Computed values

We ran r²SCAN+SOC on the (100) surface of Pt7Ag5 (P2/m) (5.9 Å film) and found that its density of states within about 0.2 eV of the Fermi level is 1.063 states/eV per atom. We ran r²SCAN+SOC on W2PtPd3 (Pmm2) and found that its density of states within about 0.2 eV of the Fermi level is 0.532 states/eV per atom. We ran GGA-PBEsol on a (110) slab of Ti3WRu2 (ca. 9 Å thick) and found that its density of states within about 0.2 eV of the Fermi level is 1.038 states/eV per atom. We ran r²SCAN on Ti3RhZn2 (1 1 0) (P4mm) (6.6-Å-thick slab) and found that its density of states within about 0.2 eV of the Fermi level is 1.095 states/eV per atom. When VNiGa (11-20) (P-6m2) (6.1-Å-thick slab) is calculated with r²SCAN, the density of states within about 0.2 eV of the Fermi level is 1.235 states/eV per atom. When Mg3Y2Au4 (10-10) (P-3m1) (16.4-Å-thick slab) is calculated with r²SCAN (remark: doubtful: the cells may differ in a second way, such as a distortion that only some of them made, so their differences needn't come from the stated change), the density of states within about 0.2 eV of the Fermi level is 0.504 states/eV per atom. We ran HISS on Ta5Mo (Cmmm) and found that its density of states within about 0.2 eV of the Fermi level is 0.819 states/eV per atom. When Ta2NbGa2 (P4/mbm) is calculated with BEEF-vdW, the density of states within about 0.2 eV of the Fermi level is 0.348 states/eV per atom. We ran r²SCAN+SOC on Ca4Sb2N (1 0 0) (I4/mmm) (11.8-Å-thick slab) and found that its density of states within about 0.2 eV of the Fermi level is 0.554 states/eV per atom. When V3W (1 1 0) (Fm-3m) (10.6-Å-thick slab) is calculated with LDA+SOC, the density of states within about 0.2 eV of the Fermi level is 1.225 states/eV per atom. When Ti2Al (P63/mmc) is calculated with GGA-PBEsol, the density of states within about 0.2 eV of the Fermi level is 1.134 states/eV per atom. When the (10-11) surface of Ag2CuAl2 (R-3m) (7.4 Å film) is calculated with GGA-PBEsol, the density of states within about 0.2 eV of the Fermi level is 0.359 states/eV per atom. When BaPtIn3 (1 0 0) (I4mm) (4.8-Å-thick slab) is calculated with r²SCAN, the density of states within about 0.2 eV of the Fermi level is 0.703 states/eV per atom. We ran GGA-PBEsol on Co2Pd3 (R-3m) and found that its density of states within about 0.2 eV of the Fermi level is 1.172 states/eV per atom, its spin polarisation near the Fermi level is -42.52 %, its shear modulus (Hill average) is 84.08 GPa, its Young's modulus (Hill average) is 222.9 GPa, its elastic constant C11 is 357.0 GPa and its elastic constant C12 is 150.8 GPa. When MgMnGe (1 0 0) (P4/nmm) (7.7-Å-thick slab) is calculated with GGA-PBEsol, the density of states within about 0.2 eV of the Fermi level is 0.649 states/eV per atom, the spin polarisation near the Fermi level is -0.40 % and the largest spin moment on one atom is 2.647 μB. We ran GGA-PBEsol on V5Ir (0 1 0) (Cmmm) (18.7-Å-thick slab) and found that its density of states within about 0.2 eV of the Fermi level is 0.970 states/eV per atom. When BaAg2Zn2 (1 0 0) (I4/mmm) (9.4-Å-thick slab) is calculated with TM, the density of states within about 0.2 eV of the Fermi level is 0.485 states/eV per atom. We ran GGA-PBEsol on the (110) surface of ErPd2Sn (Fm-3m) (4.7 Å film) and found that its density of states within about 0.2 eV of the Fermi level is 2.429 states/eV per atom, its spin polarisation near the Fermi level is -76.70 % and its largest spin moment on one atom is 2.429 μB. We ran GGA-PBEsol on a (100) slab of Mg2ScSn3 (~9 Å thick ({110} of the parent tetragonal lattice), outermost Mg replaced by In) and found that its density of states within about 0.2 eV of the Fermi level is 0.532 states/eV per atom. We ran WC on a (100) slab of SrPt2ZnGe (thickness ≈ 9 Å, indices referred to the ordered cell, Ir substituted for the outermost Pt) (remark: doubtful) and found that its density of states within about 0.2 eV of the Fermi level is 0.410 states/eV per atom. When a (0001) slab of Sc4Pd2Ag (thickness ≈ 15 Å, indices referred to the ordered cell, Lu substituted for the outermost Sc) is calculated with r²SCAN, the density of states within about 0.2 eV of the Fermi level is 0.788 states/eV per atom. We ran vdW-DF-cx on W2Al5 (1 0 0) (P4/mbm) (13.7-Å-thick slab) (remark: doubtful) and found that its density of states within about 0.2 eV of the Fermi level is 0.538 states/eV per atom. We ran r²SCAN on the (110) surface of TaW (Fd-3m) (9.1 Å film) and found that its density of states within about 0.2 eV of the Fermi level is 0.804 states/eV per atom. When LaFe2C2 (Fddd) is calculated with OFR2, the density of states within about 0.2 eV of the Fermi level is 0.570 states/eV per atom.